{"compound": "Fe14AlSi (iron aluminum silicide)", "space_group": "No. 123", "method": "r2SCAN", "resistivity–mean free path product along the worst axis [×10⁻¹⁶ Ω m²]": 13.7, "current spin polarisation P [%]": 69}
{"compound": "Y2ScZn3", "space_group": "P4/mmm", "method": "r2SCAN", "ε1 at 633 nm": 4.0, "imaginary relative permittivity (2nk) at 633 nm": 18}
{"compound": "LiPaS3", "space_group": "C2/m", "method": "r2SCAN+rVV10", "hole effective mass along b [m₀]": 1.3, "hole effective mass at 11° from the normal to the bc plane [m₀]": 1.6, "mh at 11° to [001] [m₀]": 2.6}
{"compound": "HfZr2NiRh2In3", "space_group": "No. 38", "method": "r2SCAN", "EFG tensor eigenvalue Vzz for Hf [×10²¹ V/m²]": 14.8, "quadrupole asymmetry parameter for hafnium": 0.12, "absolute value of the nuclear quadrupole coupling constant of hafnium [MHz]": 1203, "max. NQR freq. (Hf) [MHz]": 257, "EFG tensor eigenvalue Vzz for Zr [×10²¹ V/m²]": 4.54, "quadrupole asymmetry parameter for zirconium": 0.21}
{"compound": "AgMnO4", "space_group": "P21/c", "method": "r2SCAN", "electron effective mass along [100] [m₀]": 1.7, "electron m* (∥ b) [m₀]": 2.8, "conduction-band effective mass normal to the (001) plane [m₀]": 11}
{"compound": "Na2Co5Mo4O16Cl4", "space_group": "No. 2", "method": "r2SCAN+U", "EFG tensor eigenvalue Vzz for Na [×10²¹ V/m²]": -1.07, "quadrupole asymmetry parameter for sodium": 0.23, "absolute value of the nuclear quadrupole coupling constant of sodium [MHz]": 2.70, "max. NQR freq. (Na) [MHz]": 1.36}
{"compound": "C20H11ClN2O2", "space_group": "No. 2", "method": "HSE06", "theoretical band gap [eV]": 3.51}
{"compound": "intermetallic Pd2Au6Bi", "space_group": "No. 12", "method": "r2SCAN", "interband contribution to ε2 at 3 eV": 11, "interband contribution to ε2 at 5 eV": 6.0}